freestanding (011)-oriented ZrO2 thin film 8 cation layers thick, cut from the ferroelectric orthorhombic Pca2_1 phase, polar c axis, 1×2 supercell, 1 OH⁻ adsorbed on the positive surface and as many H⁺ on the negative surface per 76 Å² cell by r2SCAN+rVV10 (remark: not checked against measurements; sensitive to the arrangement of H) => vacuum level at the polarization's positive face minus that at its negative face -0.10 eV
freestanding (001)-oriented HfO2 thin film 6 cation layers thick, cut from the ferroelectric orthorhombic Pca2_1 phase, Ps along c, 1 × (F⁻ on the + face, H⁺ on the − face) adsorbed per cell of area 26 Å² by PBEsol on r2SCAN+rVV10 geometries (remark: not checked against measurements; sensitive to the arrangement of H) => vacuum level at the polarization's positive face minus that at its negative face -0.06 eV
freestanding (011)-oriented Hf0.5Zr0.5O2 thin film 8 cation layers thick, cut from the ferroelectric orthorhombic Pca2_1 phase, polar c axis, layer-by-layer Hf/Zr ordering, 3 adsorbed HCl per face per 37 Å² surface unit cell by r2SCAN on r2SCAN+rVV10 geometries (remark: not checked against measurements; it may have no barrier to the lower form; some molecules are loosely bound and turn easily; sensitive to the arrangement of H; only metastable) => vacuum level at the polarization's positive face minus that at its negative face -2.20 eV